low-density amorphous InGaZnO4 (5.53 g/cm³), O atom (neighbours Ga at 1.93 Å (which has 4 O), Ga at 1.96 Å (4 O), Ga at 1.97 Å (4 O), Ga at 2.13 Å (5 O); 2.21 Å from the defect) at an O vacancy (charge +2; the missing O was bonded to 2 Ga and 1 Zn; nearest metals Ga at 1.8 Å, Zn at 2.0 Å, Ga at 2.1 Å, Ga at 3.3 Å and Ga at 3.7 Å), 1 eV line broadening, absolute energy scale set by the measured peak of ZnO; r2SCAN with a full core hole (remark: such values missed their lab check; a learned potential made the glass); leading-edge position of the O K-edge XAS at σ_abs = 0.25 Mb: 533.22 eV; center of gravity of the O K-edge absorption from 528 to 548 eV: 538.70 eV; O K-edge NEXAFS peak energy (sole peak): 535.8 eV
Al(111) (clean surface), surface Al atom (bonded to H and 9 Al; 0.2 Å above the adsorbate-free surface's top heavy atom) beside the adsorbed product of the step NH3 → NH2* + H* (NH3 dissociates at a bond to H), surface concentration Γ = 0.91 nm⁻²; r2SCAN ΔSCF on r2SCAN+rVV10 geometries (remark: its lab check passed, but had no case like this; the product may have lower forms); Al 2p3/2 core-level binding energy (CLBE, Fermi-level reference, aligned to one measured peak): 72.43 eV; Al 2p3/2 binding energy shift relative to the substrate peak: -0.22 eV; initial-state component of the Al 2p3/2 binding energy shift with respect to the substrate line: -0.32 eV; final-state (screening) contribution to the Al 2p3/2 binding energy shift from the substrate line: 0.10 eV
elementary step RhCl3* → RhCl2* + Cl* on RhAl(110) (Al/Rh termination, CH3 precoverage 7.9 nm⁻²), cell cross-section 1.01 nm^2; RPBE//rev-vdW-DF2 (remark: any barrier to entering the layer is left out); transition-state energy referenced to the vapour-phase reactant: 0.95 eV
polar orthorhombic (Pca21) HfO2 with Nd on 6.25% of the cation sites and compensating vacancies on 1.56% of the O sites, (111) film at +2% biaxial strain, one quasi-random Hf30Nd2O63 cell, uniform polarization reversal with oxygen crossing the cation planes, through Pbcm; r2SCAN+rVV10; mean anion–cation relative displacement: 0.749 Å; average effective charge carried by an anion during switching: -2.04 e
the reaction SiCl3N(CH3)2* → N(CH3)2* + SiCl3* on Mo/Si-terminated tetragonal MoSi2(110); RPBE//rev-vdW-DF2 (remark: not checked against measurements); energy change of the surface reaction, each species adsorbed on its own: -0.34 eV
HCOOH* → COOH* + H* on Ru(10-15) precovered with 2.2 tmm nm⁻², 1.35 nm² cell, tmm: trimethylenemethane; harmonic transition-state theory on optB88-vdW//rev-vdW-DF2 (remark: the same calculation in rev-vdW-DF2 missed its lab check on clean surfaces' barriers; the layer rearranges into a lower form than its reference; an adsorbed state may be short-lived; the layer has a lower arrangement that the search missed; the barrier may be too high, as the path starts above the reactants' lowest state; counts from the reactant's rearranged layer; the top may be too high, as its layer is in a higher form than the reactant's; the search may have missed a lower arrangement of the layer); decadic logarithm of the forward rate coefficient in s⁻¹ at 200 °C: 7.4; decadic logarithm of the forward rate coefficient in s⁻¹ at 300 °C: 8.4; decadic logarithm of the forward rate coefficient in s⁻¹ at 400 °C: 9.1
the transition state of the gas-phase protolysis AlH(CH3)2 + (CH3)2NNH2 → Al(CH3N(CH3)NH)(CH3)2 + H2, singlet path; ωB97X-D3(BJ); breaking aluminum–hydrogen bond distance: 1.83 Å; bond order (Mayer) of the Al–H bond undergoing cleavage: 0.45; breaking hydrogen–nitrogen bond distance: 1.39 Å; bond order (Mayer) of the H–N bond undergoing cleavage: 0.28; Al···N separation in the nascent bond: 1.92 Å; MBO(Al···N) for the bond being formed: 0.73
gaseous triplet RuH(PH2)(tmm)(CO)2, tmm: trimethylenemethane; ωB97X-D3(BJ) (remark: a species has a lower, rearranged form; a species is a high-lying triplet, not what would really form); dipole moment: 1.56 D
a Si vacancy near the interface of Si2N2O on Si(001), 2.3 Å into the Si from interface 1, at a site bonded to 4 Si; HISS (remark: one site in one model; a nearby site is lower; a lower state of another sort isn't counted; includes a wider rearrangement of the stack; not converged with the cell's size; the same calculation in HSE06 missed its lab check); effective correlation energy U for defect charge q = +1: 0.85 eV; effective correlation energy U for defect charge q = -1: -0.13 eV
amorphous HfO2 surface with F at an areal density of 6.7 atoms/nm², F atom (bonded to Mo, and to Hf of the surface; one of 3 alike) of intact adsorbed MoF6, surface concentration Γ = 0.84 nm⁻²; HSE06 ΔSCF on r2SCAN+rVV10 geometries (remark: not checked against measurements; one small patch, and a learned potential made the glass; the surface is metastable, as it has a lower form; a bond of the surface opens); F 1s XPS chemical shift referenced to the F atom bonded to Mo in the free MoF6 molecule: -2.56 eV
silanol-terminated SiO2 (α-cristobalite, (101) face) with 4.9 single ≡Si–OH sites per nm², V atom (in C6H16O4V; bonded to 4 O, and to O of the surface) of the adsorbed product of the step O-VO(OiPr)2* + H2O → O-V(OH)2(OiPr)2* (earlier: VO(OiPr)3 binds at O-H and loses OiPr as iPrOH), surface concentration Γ = 0.61 nm⁻²; r2SCAN on r2SCAN+rVV10 geometries (remark: the product may have lower forms); atoms-in-molecules (AIM) charge on V in the ground state: 2.29 e
4H-SiC [P63mc], Sc on Si's site next to interstitial C, on the quasi-cubic site of Si, net spin 0 μB at charge +3 and 1 μB at charge +2; DD-r2SCAN (remark: the same atoms are lower as another defect; one charge is never the lowest (negative U); an unsure charge correction; such values missed their lab check); Eem^vert (e⁻ capture, initial q = +3): 2.62 eV; optical ionization energy (vertical) for hole detrapping from charge +3: 0.88 eV
hexagonal La2O3 [P-3m1, trigonal], F_{O}–Si_{La} complex, charge 0, at a 4-fold site of O, C1 but nearly Cs symmetry, local vibrational mode: the highest of 2; PBEsol at r2SCAN's lattice (remark: its lab check passed, but had no case like this); harmonic vibrational frequency: 630 cm-1
gaseous SbPhCl2, name: dichloro(phenyl)antimony; binary-encounter-Bethe (BEB) theory on G0W0 levels//ωB97X-D3(BJ) (remark: not checked against measurements); position of the maximum in the electron ionisation cross-section: 68 eV
surface reaction ZrHBr3* + H* → ZrBr3* + H2* on D0₂₃-structured ZrAl3(110) terminated by Al; harmonic transition-state theory on rev-vdW-DF2 (remark: this method missed its lab check on barriers; only an estimate, as no saddle converged); base-10 logarithm of the per-site forward rate constant in s⁻¹ at 200 °C and unit coverages: -2.2; base-10 logarithm of the per-site forward rate constant in s⁻¹ at 300 °C and unit coverages: 0.5; base-10 logarithm of the per-site forward rate constant in s⁻¹ at 400 °C and unit coverages: 2.4; log10 of the site-normalized backward rate constant in s⁻¹ at unit coverages, 300 °C: 5.8
orthorhombic PdSi [Pnma, orthorhombic], unsupported (010) film with a thickness of 0.69 nm, made, 4 atomic layers thick, [100] transport at 300 K, states projected onto atom-centered spheres; DFT-r2SCAN; proportion of the total ballistic conductance G_bal on the Pd and Si atoms of plane 1 from the top: 28.1 %; proportion of the total ballistic conductance G_bal on the Pd and Si atoms of plane 2 from the top: 21.9 %
initially bare monoclinic WO3(001), after replacing 3.7 O per nm² by 2 F each, removal of one surface atom as WO2F2(g), 1.08 nm² cell; r2SCAN+rVV10 (remark: not checked against measurements; a rebuilt layer, which a real surface needn't reach; an upper bound); E_rem, lowest value among the sites found, any ligands sourced from the surface: 4.35 eV
Re [P63/mmc], free-standing 0.97 nm diameter [2-1-10] nanowire, 14 atoms per repeat; PBEsol on rescaled r2SCAN geometries (remark: this method missed its lab check on elements' work functions); work function Φ: 4.73 eV
the reaction HCHO* → CH2* + O* on Ir(111) precovered with 7.8 CO per nm², 1.03 nm² cell; harmonic transition-state theory on r2SCAN+rVV10//rev-vdW-DF2 (remark: the same calculation in rev-vdW-DF2 missed its lab check on clean surfaces' barriers; the layer rearranges into a higher form than its reference, and a lower one may exist); decadic logarithm of the forward rate coefficient in s⁻¹ at 200 °C: 1.0; decadic logarithm of the forward rate coefficient in s⁻¹ at 300 °C: 3.1; decadic logarithm of the forward rate coefficient in s⁻¹ at 400 °C: 4.6; log10 of the site-normalized backward rate constant in s⁻¹ at unit coverages, 300 °C: 3.2; log10 of the unblocked reaction probability per gas-surface encounter at 300 °C (no blocking by the layer): -6.3
β-Si3N4 [P63/m], interstitial Rh, charge 0, spin 1/2, about C1 symmetry, nucleus: Si with 4 N at 1.73 to 1.75 Å, 2.72 Å from the atom with the most spin; DFT-HSE06 (remark: the isotropic part lacks core polarization); A_iso(²⁹Si): 2.11 MHz; anisotropic ²⁹Si hyperfine constant b (A∥ = a + 2b): -0.46 MHz
a-GaZnO (Ga:Zn = 2:1), O atom (bonded to 3 Ga; 2.54 Å from the defect) at interstitial H (charge +1; as a hydroxyl; nearest metals Zn at 2.3 Å, Ga at 2.4 Å, Zn at 2.8 Å, Ga at 3.0 Å and Ga at 3.1 Å); DFT-r2SCAN (remark: such values missed their lab check; a learned potential made the glass); C_Q(¹⁷O): 5.81 MHz; electric-field-gradient (EFG) asymmetry η: 0.35
GaAs, Be_{Ga}–V_{As} complex, charge -1, spin 1/2, about Cs symmetry, nucleus: Ga with 3 As at 2.49 Å, with the most spin; PBEsol on HSE06 geometries (remark: this charge is never the stable one; the isotropic part lacks core polarization); A_iso(⁶⁹Ga): 1813 MHz; anisotropic part (A∥ − a_iso)/2 of the ⁶⁹Ga hyperfine interaction: 55.0 MHz
rutile GeO2 [P42/mnm], As on Ge's site, charge 0, spin 1/2, about D2h symmetry, nucleus: Ge with 6 O at 1.87 to 1.92 Å, 2.9 Å from the atom with the most spin, mean of 2 alike; DFT-HSE06 (remark: this charge is never the stable one; the isotropic part lacks core polarization); ⁷³Ge principal hyperfine coupling constant of smallest magnitude: -18.7 MHz; principal HFCC A(⁷³Ge), intermediate in magnitude: -18.8 MHz; ⁷³Ge A-tensor eigenvalue of largest magnitude: -18.8 MHz
ordinary Al–O bond near the interface between the Al2O3 film and the Ge(001) surface, 0.9 Å into the amorphous Al2O3 from interface 1, the upper (001) face of Ge against Al2O3, total charge 0, reaction: Al-O + HF → Al-F + H-O; HISS (remark: one path at one site in one model; the end is hardly a minimum; not checked against measurements); reaction energy, ΔE: 1.03 eV